Crystal, Case, Method, Remark, Result
In_4 on single-layer MoSe2, most favorable stacked or standing-up configuration, r2SCAN+rVV10, -, shortest In-In distance within the cluster 2.78 Å; shortest distance to a surface Se atom 2.90 Å; net Bader charge on the cluster 0.72 e; net Hirshfeld spin moment on the cluster 0.0 μB; adhesion energy against the free cluster frozen in this shape (positive if bound) 1.69 eV
5-atom In nucleus on a Rh(111) substrate, most favorable stacked or standing-up configuration, GGA-PBEsol, -, shortest In-In distance within the cluster 3.09 Å; shortest distance to a surface Rh atom 2.60 Å; net Bader charge on the cluster 1.46 e; net Hirshfeld spin moment on the cluster 0.0 μB; adhesion energy against the free cluster frozen in this shape (positive if bound) 10.59 eV
In_4 cluster on the clean TaC(100) surface, most favorable stacked or standing-up configuration, r2SCAN+rVV10, -, shortest In-In distance within the cluster 2.94 Å; shortest distance to a surface C atom 2.34 Å; net Bader charge on the cluster 0.40 e; net Hirshfeld spin moment on the cluster 0.0 μB; adhesion energy against the free cluster frozen in this shape (positive if bound) 5.44 eV
6-atom indium nucleus on the clean distorted cubic TaN(100) surface, most favorable stacked or standing-up configuration, GGA-PBEsol, "a soft, vacancy-free slab, unlike the real crystal", shortest In-In distance within the cluster 2.91 Å; shortest distance to a surface N atom 2.40 Å; net Bader charge on the cluster 0.36 e; net Hirshfeld spin moment on the cluster 0.0 μB; adhesion energy against the free cluster frozen in this shape (positive if bound) 7.41 eV